DFT-r2SCAN run on AlN (aluminum nitride) (P63mc), substitutional As on the N site at a mixed-type threading dislocation with b = a + c, Burgers vector b = 1/3⟨11-23⟩, ξ ∥ [0001], glide plane (1-100), most stable core structure found, defect spacing of 10.0 Å along the dislocation line (remark: this method missed its lab check in Si; the core shifts or is rebuilt, so it depends on the defects' spacing; may not be converged with the cell's size) finished: binding energy to the dislocation (positive if they attract, Fermi level 0.9 eV above the valence band) = 5.81 eV, binding energy to the dislocation (positive if they attract, Fermi level 3.58 eV above the valence band) = 5.29 eV
optB88-vdW//rev-vdW-DF2 run on Mo((CH3)3CN)2Cl2 adsorbed on Mo(110) precovered with 6.8 Cl per nm², surface cell area 1.75 nm² (remark: the same calculation in rev-vdW-DF2 missed its lab check on clean surfaces; a ligand has nearly left the adsorbed molecule) finished: adsorption energy (negative if bound) = -2.00 eV
RPBE//r²SCAN+rVV10 run on bare GaAs(001)-β2(2×4), reaction PH2C(CH3)3(g) → PHC(CH3)3* + H* (dissociative adsorption) at the two atoms of one dimer (bare As and bare As), dimer in the top layer, surface cell of 2.55 nm² (remark: not checked against measurements; the adsorbed state is at another site) finished: adsorption energy before reaction (negative if bound) = -0.29 eV
transition-state theory on PBEsol with r²SCAN+rVV10's prefactor run on Cu/Au(111) (single adatom, 3% biaxial tensile strain) (remark: not checked against measurements; the prefactor is assumed, and may be tenfold off) finished: rate per path of exchange with a surface atom (25 °C) = 340 s⁻¹, rate per path of exchange with a surface atom (100 °C) = 34000 s⁻¹, rate per path of exchange with a surface atom (250 °C) = 6.5e+06 s⁻¹, rate per path of exchange with a surface atom (400 °C) = 1.2e+08 s⁻¹
DFT-HSE06 run on O-vacancy center (2 adjacent O exchanged for 2 N) near the interface in model 2 of the all-amorphous SiO2-on-InGaZnO4 heterostructure, distance from interface 1 into the amorphous InGaZnO4: 3.2 Å (remark: one site in one model; involves a charge at which two N have bonded as N2 or its anion; the defect moves or rebonds away from this site) finished: net spin moment (charge state +5) = 1 μB, largest Hirshfeld spin of one atom, on N (charge state +5) = 0.42 μB
B3LYP-D4/C-PCM run on intermediate in H3O⁺-mediated acid hydrolysis of the Si-N bond of Si(OH)3-N(CH3)SiH3, a SiCN cluster model, in aqueous solution, 3 further explicit waters, etchant at 1 mol/L, associative path; at this point: adduct finished: Si-N distance (bond to the leaving group) = 1.951 Å
DFT-r2SCAN run on Mn at the (11-24)[1-100] symmetric tilt grain boundary of hcp Ru, solute on the Ru site 1.8 Å away from the interface plane, boundary area of 0.65 nm² per solute atom (remark: this method missed its lab check) finished: segregation energy from a substitutional site in bulk Ru (negative if bound) = -0.15 eV
HSE06 on r²SCAN+rVV10 geometries run on single-layer ZrSe2 capped with an oppositely oriented MgBr2 monolayer in the AbC BaC arrangement, stacking listed bottom to top, anions in uppercase, layers strained to a common in-plane lattice constant (remark: not checked against measurements) finished: calculated band gap = 1.2 eV